Simulation summary

1. gaseous GeMe2(dmp), name: (3-dimethylaminopropyl)dimethylgermanium: ωB97M-V//ωB97X-D3(BJ) (remark: not checked against measurements) adiabatic ionization potential 4.04 eV
2. gaseous Ni(Me-amd)2, name: bis(N,N'-dimethylacetamidinato)nickel: ωB97M-V//ωB97X-D3(BJ) (remark: not checked against measurements) adiabatic ionization potential 6.51 eV, adiabatic electron affinity (EA_a) 0.26 eV, negative-ion vertical detachment energy 0.88 eV
3. gaseous PMe2(tBu), name: (tert-butyl)dimethylphosphine: CCSD(T)//ωB97X-D3(BJ) (remark: not checked against measurements) adiabatic ionization potential 7.59 eV
4. gaseous SbMe(tBu), name: (tert-butyl)(methyl)antimony: ωB97M-V//ωB97X-D3(BJ) (remark: not checked against measurements) adiabatic ionization potential 7.17 eV
5. gaseous InCl2(NiPr2), name: dichloro(diisopropylamido)indium: B2GP-PLYP-D3(BJ)//ωB97X-D3(BJ) (remark: not checked against measurements; the ion is at best metastable) adiabatic ionization potential 7.61 eV